defect chalcopyrite In₂CdSe₄ in I4̄ / r2SCAN+rVV10 / lattice thermal conductivity in its best direction at 300 K by the Boltzmann equation in r2SCAN: 4.27 W/(m K)